crystal	case	theory	remark	result
SiO2-covered Si(001) (model #4)	O atom (bonded to 2 Si at 1.61 to 1.62 Å with an angle of 138°; 2.0 Å from the defect's centre; 3.5 Å into the amorphous SiO2 from the interface) at a Si dangling bond (backed by three O) with added F (charge 0; 2.6 Å into the amorphous SiO2 from the interface) in a stack	PBEsol ΔSCF on HSE06 geometries	atoms' shifts narrowly missed their lab check; one small model of the interface	core-level O 1s binding-energy shift (relative to the same atom without the defect) 0.30 eV; initial-state part of the O 1s shift (relative to the same atom without the defect) 0.19 eV; final-state (screening) part of the O 1s shift (relative to the same atom without the defect) 0.11 eV
α-cristobalite SiO2(101) with 4.9 single silanols per nm²	O atom (in C5H15N2O3Sn; bonded to C and O) of the adsorbed product of the step O-SnMe(NMe2)2* + O3 → O-Sn(NMe2)2(OOOMe)* (earlier: SnMe(NMe2)3 binds at O-H and loses NMe2 as HNMe2), coverage 0.61 per nm²	PBEsol ΔSCF on r2SCAN+rVV10 geometries	not checked against measurements; the product may have lower forms	core-level O 1s binding-energy shift (relative to O bonded to O in gaseous O3) -2.06 eV
p(2×2) asymmetric-dimer phase of clean Si0.5Ge0.5(100)	O atom (bonded to 2 Si of the surface) of reacted N2O (split into N2 (with no bond to the surface) and O (on Si)), coverage 0.82 per nm²	r2SCAN ΔSCF on r2SCAN+rVV10 geometries	not checked against measurements; one random arrangement of the alloy; other products may be lower	core-level O 1s binding-energy shift (relative to O bonded to N in gaseous N2O) -5.67 eV; initial-state part of the O 1s shift (relative to O bonded to N in gaseous N2O) -1.90 eV; final-state (screening) part of the O 1s shift (relative to O bonded to N in gaseous N2O) -3.77 eV
Ga2O3 with an amorphous structure	O atom (neighbours Ga at 1.89 Å (which has 4 O), Ga at 1.91 Å (4 O), Ga at 2.01 Å (5 O); 1.68 Å from the defect) at an O vacancy (charge +2; the missing O was bonded to 3 Ga; nearest metals Ga at 1.6 Å, Ga at 2.0 Å, Ga at 2.1 Å, Ga at 3.6 Å and Ga at 3.6 Å)	HSE06 ΔSCF on r2SCAN geometries	not checked against measurements; a learned potential made the glass; includes a lasting rearrangement of the glass; without the cell's charged background, about 0.2 eV higher per unit of positive charge	core-level O 1s binding-energy shift (relative to its element's mean in the defect-free film) 0.08 eV
m-HfO2	substitutional Sr on the Hf site neighboring substitutional Ta on the Hf site, charge -1, atom: O with 1 Ta at 1.94 Å, 1 Hf at 1.99 Å and 1 Sr at 2.28 Å, 1.9 Å from the defect	r2SCAN ΔSCF	such values missed their lab check	core-level O 1s binding-energy shift (relative to the same site in the perfect crystal) -0.25 eV; core-level O 1s binding-energy shift (relative to the mean over O's sites in the perfect crystal) -0.49 eV; initial-state part of the O 1s shift (relative to the same site in the perfect crystal) -0.21 eV; final-state (screening) part of the O 1s shift (relative to the same site in the perfect crystal) -0.04 eV
amorphous multicomponent oxide with In, Ga and Zn cations in a mole ratio of 2:3:1	O atom (neighbours Ga at 1.94 Å (which has 4 O), Ga at 2.00 Å (4 O), In at 2.16 Å (6 O), In at 2.52 Å (6 O); 1.98 Å from the defect) at an O vacancy (charge 0; the missing O was bonded to 1 In and 2 Ga; nearest metals In at 1.6 Å, Ga at 1.8 Å, Ga at 2.1 Å, In at 2.9 Å and In at 3.6 Å)	r2SCAN ΔSCF	not checked against measurements; a learned potential made the glass	core-level O 1s binding-energy shift (relative to its element's mean in the defect-free film) 0.14 eV
In2O3 with an amorphous structure	O atom (of those within 4 Å) whose 1s level changes most at an O vacancy holding two H (charge 0)	r2SCAN ΔSCF	not checked against measurements; a learned potential made the glass; some sites aren't minima in HSE06; some sites include a lasting rearrangement of the glass	core-level O 1s binding-energy shift (relative to its element's mean in the defect-free film, mean over 7 sites) -0.04 eV; core-level O 1s binding-energy shift (relative to its element's mean in the defect-free film, lowest of 7 sites) -0.33 eV; core-level O 1s binding-energy shift (relative to its element's mean in the defect-free film, highest of 7 sites) 0.25 eV; scatter (1σ) of the core-level O 1s binding-energy shift (over 7 sites) 0.22 eV; core-level O 1s binding-energy shift (relative to its element's mean in the defect-free film, mean over the 3 sites where it's bonded to 3 In) -0.24 eV; core-level O 1s binding-energy shift (relative to its element's mean in the defect-free film, mean over the 4 sites where it's bonded to 4 In) 0.12 eV
amorphous multicomponent oxide with In, Ga and Zn cations in a mole ratio of 1:3:6	O atom (of a hydroxyl; neighbours Ga at 1.96 Å (which has 5 O), Zn at 2.00 Å (4 O); H at 0.976 Å; 0.98 Å from the defect) at interstitial H (charge +1; as a hydroxyl; nearest metals Ga at 2.4 Å, Zn at 2.6 Å, Zn at 2.6 Å, Ga at 2.8 Å and Zn at 3.1 Å)	LAK ΔSCF on r2SCAN geometries	a learned potential made the glass; without the cell's charged background, about 0.2 eV higher per unit of positive charge	core-level O 1s binding-energy shift (relative to its element's mean in the defect-free film) 1.39 eV
a-Al2O3/a-InGaZnO4 stack	O atom (bonded to 1 H at 1.00 Å and 2 Ga at 1.80 to 2.00 Å; bonded to the added H; 2.4 Å into the amorphous InGaZnO4 from the interface) at an O vacancy with added 2 H (charge +4; 1.9 Å into the amorphous InGaZnO4 from the interface) in a stack	r2SCAN ΔSCF on HSE06 geometries	atoms' shifts narrowly missed their lab check; one small model of the interface; includes a wider rearrangement of the stack; atoms move off their sites; the passivant doesn't stay bonded at the defect	core-level O 1s binding-energy shift (relative to the same atom without the defect) 2.96 eV
amorphous In-Zn oxide (In:Zn = 1:3)	O atom (neighbours Zn at 1.93 Å (which has 4 O), Zn at 1.98 Å (4 O), Zn at 2.03 Å (4 O), In at 2.25 Å (5 O)), defect-free, quenched sample 7	HSE06 ΔSCF on r2SCAN geometries	not checked against measurements; a learned potential made the glass	core-level O 1s binding-energy shift (relative to its element's mean in the defect-free film) 0.45 eV
clean m-ZrO2(-111)	O atom (in C3H9OSi; bonded to Si, and to Zr of the surface) of reacted SiMe3(OH) (split into C3H9OSi (on Zr) and H (on O)), coverage 0.75 per nm²	r2SCAN ΔSCF on r2SCAN+rVV10 geometries	not checked against measurements; other products may be lower	core-level O 1s binding-energy shift (relative to O bonded to H and Si in gaseous SiMe3(OH)) -2.99 eV; initial-state part of the O 1s shift (relative to O bonded to H and Si in gaseous SiMe3(OH)) -0.41 eV; final-state (screening) part of the O 1s shift (relative to O bonded to H and Si in gaseous SiMe3(OH)) -2.58 eV
a-ZrO2/a-Al2O3 stack	O atom (bonded to 3 Zr at 2.00 to 2.58 Å; 2.4 Å from the defect's centre; 5.4 Å into the amorphous ZrO2 from the other interface) at interstitial H (charge -1; 5.2 Å into the amorphous ZrO2 from the interface) in a stack	PBEsol ΔSCF on HSE06 geometries	atoms' shifts narrowly missed their lab check; one small model of the interface; includes a wider rearrangement of the stack	core-level O 1s binding-energy shift (relative to the mean line inside the amorphous ZrO2 without the defect) -0.47 eV; initial-state part of the O 1s shift (relative to the mean line inside the amorphous ZrO2 without the defect) -0.32 eV; final-state (screening) part of the O 1s shift (relative to the mean line inside the amorphous ZrO2 without the defect) -0.15 eV
non-crystalline In-Zn oxide of metal composition In:Zn = 5:1	O atom (of a hydroxyl; neighbours Zn at 2.17 Å (which has 4 O), In at 2.20 Å (5 O), In at 2.34 Å (3 O); H at 1.009 Å; 1.01 Å from the defect) at interstitial H (charge -1; as a hydroxyl; nearest metals Zn at 2.2 Å, In at 2.4 Å, In at 2.5 Å, In at 2.7 Å and In at 3.1 Å)	HSE06 ΔSCF on r2SCAN geometries	a learned potential made the glass; the structure isn't a minimum in HSE06; it may ionize in a larger cell; metals trap two of the electrons, and in HSE06 such forms are almost never as stable as charge +1; includes a lasting rearrangement of the glass; without the cell's charged background, about 0.2 eV higher per unit of positive charge	core-level O 1s binding-energy shift (relative to its element's mean in the defect-free film) 1.24 eV
amorphous multicomponent oxide with In, Ga and Zn cations in a mole ratio of 10:1:1	O atom (neighbours In at 2.01 Å (which has 5 O), In at 2.08 Å (6 O); 3.85 Å from the defect) at an O vacancy (charge +2; the missing O was bonded to 2 In and 1 Ga; nearest metals Ga at 1.3 Å, In at 2.4 Å, In at 2.5 Å, Zn at 2.9 Å and In at 3.3 Å)	LAK ΔSCF on r2SCAN geometries	not checked against measurements; a learned potential made the glass; includes a lasting rearrangement of the glass; without the cell's charged background, about 0.2 eV higher per unit of positive charge	core-level O 1s binding-energy shift (relative to its element's mean in the defect-free film) -1.03 eV
CoSi2(111) (bare, Si-Co-Si termination)	O atom (bonded to C and Ti, and to Si of the surface; one of 3 alike) of intact adsorbed Ti(OMe)4, coverage 0.91 per nm²	RPBE ΔSCF on r2SCAN+rVV10 geometries	not checked against measurements	core-level O 1s binding-energy shift (relative to O bonded to C and Ti in gaseous Ti(OMe)4, after adding the adsorbate-free surface's work function) 1.04 eV
non-crystalline In-Zn oxide of metal composition In:Zn = 1:5	O atom (neighbours Zn at 1.94 Å (which has 4 O), Zn at 1.95 Å (4 O), In at 2.11 Å (5 O); 3.9 Å from the defect) at an O vacancy (charge 0; the missing O was bonded to 1 In and 3 Zn; nearest metals Zn at 1.6 Å, Zn at 2.1 Å, Zn at 2.3 Å, In at 2.6 Å and Zn at 3.3 Å)	r2SCAN ΔSCF	not checked against measurements; a learned potential made the glass	core-level O 1s binding-energy shift (relative to its element's mean in the defect-free film) -0.66 eV
1L MoS2 covered by amorphous Al2O3	O atom (bonded to 3 Al at 1.81 to 1.92 Å; 2.6 Å from the defect's centre; 3.2 Å into the amorphous Al2O3 from the interface) at an O dangling bond (backed by two Al) with F in place of the O (charge 0; 2.0 Å into the amorphous Al2O3 from the interface) in a stack	HSE06 ΔSCF on HSE06+D3(BJ) geometries	atoms' shifts narrowly missed their lab check; one small model of the interface	core-level O 1s binding-energy shift (relative to the mean line inside the amorphous Al2O3 without the defect) -0.88 eV
clean Ta(110)	O atom (in C5MoO5; bonded to C; one of 2 alike) of the adsorbed product of the step Mo(CO)6 → Mo(CO)5* + CO*, coverage 0.81 per nm²	PBEsol ΔSCF on r2SCAN+rVV10 geometries	not checked against measurements; the product may have lower forms; a charge-transfer final state, so the main line may lie higher	core-level O 1s binding-energy shift (relative to O bonded to C in gaseous hexacarbonylmolybdenum, after adding the adsorbate-free surface's work function) -2.59 eV
amorphous Ga-Zn oxide (Ga:Zn = 1:1)	O atom (neighbours Ga at 1.99 Å (which has 5 O), Zn at 2.00 Å (6 O), Zn at 2.04 Å (4 O), Ga at 2.05 Å (5 O)), defect-free, quenched sample 4	HSE06 ΔSCF on r2SCAN geometries	not checked against measurements; a learned potential made the glass	core-level O 1s binding-energy shift (relative to its element's mean in the defect-free film) -1.07 eV
o-Hf0.5Zr0.5O2 layer with a TiN(111) electrode on each side	O atom (bonded to 3 Ti at 2.06 to 2.54 Å and 2 Hf at 2.17 to 2.27 Å; 2.6 Å from the defect's centre; 1.5 Å outside the electrode's outer plane that the polarization points away from) at interstitial H (1.8 Å into the orthorhombic Hf0.5Zr0.5O2 from the electrode's outer plane that the polarization points away from) in a stack	LAK ΔSCF on r2SCAN geometries	atoms' shifts narrowly missed their lab check; one small model of the interface; the stack's own moments are left out	core-level O 1s binding-energy shift (relative to the same atom without the defect) -0.15 eV
HfO2 on Si(001)	added O atom (bonded to 1 H at 0.98 Å and 1 Si at 1.64 Å with an angle of 115°; 0.6 Å into the amorphous HfO2 from the interface) at a Si dangling bond (backed by two Si and one O) with added OH (charge 0; 0.4 Å into the amorphous HfO2 from the interface) in a stack	HSE06 ΔSCF	atoms' shifts narrowly missed their lab check; one small model of the interface	core-level O 1s binding-energy shift (relative to the mean line inside the amorphous HfO2 without the defect) 1.17 eV
amorphous multicomponent oxide with In, Ga and Zn cations in a mole ratio of 3:2:1	O atom (neighbours Ga at 1.83 Å (which has 5 O), In at 2.07 Å (5 O), In at 2.13 Å (6 O)), defect-free, quenched sample 7	HSE06 ΔSCF on r2SCAN geometries	not checked against measurements; a learned potential made the glass	core-level O 1s binding-energy shift (relative to its element's mean in the defect-free film) 0.16 eV
bare GaAs(110)	O atom (bonded to Ga and As of the surface) of adsorbed atomic O, coverage 0.74 per nm²	PBEsol ΔSCF on r2SCAN+rVV10 geometries	not checked against measurements; a bond of the surface opens	core-level O 1s binding-energy shift (relative to O bonded to 2 H in gaseous H2O) -4.98 eV
1L MoS2 covered by amorphous HfO2	O atom (bonded to 1 O at 1.46 Å and 2 Hf at 2.25 to 2.26 Å; 0.0 Å from the defect's centre; 1.5 Å into the amorphous HfO2 from the interface) at an O dangling bond (backed by three Hf) (charge +1; 1.5 Å into the amorphous HfO2 from the interface) in a stack	PBEsol ΔSCF on HSE06+D3(BJ) geometries	atoms' shifts narrowly missed their lab check; one small model of the interface; the defect has rebonded away from its first site	core-level O 1s binding-energy shift (relative to the same atom without the defect) 1.19 eV; initial-state part of the O 1s shift (relative to the same atom without the defect) 2.07 eV; final-state (screening) part of the O 1s shift (relative to the same atom without the defect) -0.88 eV
monoclinic HfO2(010) between Mo(110) electrodes	O atom (bonded to 1 Al at 1.93 Å, 2 Hf at 2.10 to 2.16 Å and 1 Mo at 2.33 Å; bonded to the added Al; 1.6 Å into the monoclinic HfO2(010) from the electrode's outer plane) at Al on Mo's site (in the electrode's outer plane) in a stack	LAK ΔSCF on r2SCAN geometries	atoms' shifts narrowly missed their lab check; one small model of the interface	core-level O 1s binding-energy shift (relative to the same atom without the defect) 0.24 eV
amorphous In-Zn oxide (In:Zn = 1:2)	O atom (neighbours In at 2.14 Å (which has 5 O), In at 2.14 Å (6 O), In at 2.16 Å (6 O); 2.52 Å from the defect) at interstitial H (charge -1; as H on metal; nearest metals Zn at 1.6 Å, In at 2.2 Å, Zn at 2.4 Å, In at 3.1 Å and Zn at 3.1 Å)	r2SCAN ΔSCF	not checked against measurements; a learned potential made the glass; usually not the lowest form at this charge; without the cell's charged background, about 0.2 eV higher per unit of positive charge	core-level O 1s binding-energy shift (relative to its element's mean in the defect-free film) -0.70 eV
amorphous multicomponent oxide with In, Ga and Zn cations in a mole ratio of 1:3:2	O atom (of a hydroxyl; neighbours In at 2.09 Å (which has 5 O), In at 2.16 Å (6 O); H at 0.986 Å; 0.99 Å from the defect) at interstitial H (charge +1; as a hydroxyl; nearest metals Ga at 2.4 Å, In at 2.5 Å, In at 2.5 Å, Zn at 2.7 Å and Ga at 2.9 Å)	LAK ΔSCF on r2SCAN geometries	a learned potential made the glass; without the cell's charged background, about 0.2 eV higher per unit of positive charge	core-level O 1s binding-energy shift (relative to its element's mean in the defect-free film) 1.29 eV
amorphous multicomponent oxide with In, Ga and Zn cations in a mole ratio of 3:1:1	O atom (of a hydroxyl; neighbours In at 2.13 Å (which has 5 O), In at 2.16 Å (5 O); H at 0.983 Å; 0.98 Å from the defect) at interstitial H (charge -1; as a hydroxyl; nearest metals In at 2.4 Å, In at 2.7 Å, In at 2.7 Å, In at 3.0 Å and Ga at 3.2 Å)	r2SCAN ΔSCF	a learned potential made the glass; the structure isn't a minimum in HSE06; it may ionize in a larger cell; metals trap two of the electrons, and in HSE06 such forms are almost never as stable as charge +1; without the cell's charged background, about 0.2 eV higher per unit of positive charge	core-level O 1s binding-energy shift (relative to its element's mean in the defect-free film) 1.27 eV
SiO2/Si0.75Ge0.25(001) strained to Si	O atom (bonded to 2 Si at 1.60 to 1.64 Å with an angle of 150°; 3.0 Å from the defect's centre; 4.2 Å into the amorphous SiO2 from the interface) at interstitial H (charge -1; 4.5 Å into the amorphous SiO2 from the interface) in a stack	PBEsol ΔSCF on HSE06 geometries	atoms' shifts narrowly missed their lab check; one small model of the interface; the alloy is an ordered stand-in	core-level O 1s binding-energy shift (relative to the mean line inside the amorphous SiO2 without the defect) -1.04 eV; initial-state part of the O 1s shift (relative to the mean line inside the amorphous SiO2 without the defect) -0.83 eV; final-state (screening) part of the O 1s shift (relative to the mean line inside the amorphous SiO2 without the defect) -0.21 eV
monoclinic HfO2(001)/amorphous SiO2 stack	O atom (bonded to 2 Hf at 1.90 to 1.94 Å with an angle of 137°; 2.7 Å from the defect's centre; 0.9 Å into the monoclinic HfO2 from the interface) at an O vacancy (charge 0; 3.5 Å into the monoclinic HfO2 from the interface) in a stack	PBEsol ΔSCF on HSE06 geometries	atoms' shifts narrowly missed their lab check; one small model of the interface	core-level O 1s binding-energy shift (relative to the mean line inside the monoclinic HfO2 without the defect) -0.46 eV; initial-state part of the O 1s shift (relative to the mean line inside the monoclinic HfO2 without the defect) -0.44 eV; final-state (screening) part of the O 1s shift (relative to the mean line inside the monoclinic HfO2 without the defect) -0.02 eV
non-crystalline Ga-Zn oxide of metal composition Ga:Zn = 1:2	O atom (neighbours Ga at 1.81 Å (which has 4 O), Zn at 1.94 Å (4 O), Zn at 2.02 Å (4 O), Zn at 2.21 Å (4 O)), defect-free, quenched sample 4	HSE06 ΔSCF on r2SCAN geometries	not checked against measurements; a learned potential made the glass	core-level O 1s binding-energy shift (relative to its element's mean in the defect-free film) 0.15 eV
non-crystalline In-Zn oxide of metal composition In:Zn = 2:1	O atom (neighbours Zn at 1.96 Å (which has 5 O), In at 2.12 Å (6 O), In at 2.17 Å (6 O), In at 2.42 Å (6 O)), defect-free, quenched sample 8	LAK ΔSCF on r2SCAN geometries	not checked against measurements; a learned potential made the glass	core-level O 1s binding-energy shift (relative to its element's mean in the defect-free film) -0.49 eV